{"formula": "4H-carborundum", "sg": "P63mc", "case": "Al interstitial, 4H, q = +3, n_def = 1×10²⁰ cm⁻³, without phonon-carrier scattering, isotropic average", "xc": "HSE06 (partly with r2SCAN force constants) + T-matrix and Boltzmann transport", "remark": "the same calculation in r2SCAN missed its lab check on dopants that give free carriers; the defect's scattering is probably a little low", "lattice thermal conductivity κ_L at 200 K [W/m-K]": 525, "lattice thermal conductivity κ_L at 400 K [W/m-K]": 193, "lattice thermal conductivity κ_L at 600 K [W/m-K]": 123}